Computed values

According to r2SCAN with HSE06 band edges, the Co_Cu defect in tetragonal copper cadmium germanium selenide (remark: further charges may be stable) has a unpaired electrons (charge +1) of 3 and a unpaired electrons (charge 0) of 2.

According to DFT (r2SCAN), the (001) surface of ThGeO4 (space group I41/a) (ending in 2 O over ThGe) has a surface energy of 1.1 J/m2.